Simulation summary

DFT-r2SCAN predicts that Al$_4$Ag$_4$Mg$_5$ in I4/m, no. 87 has an imaginary part of the interband dielectric function at 3 eV of 8.1 and an imaginary part of the interband dielectric function at 5 eV of 1.5.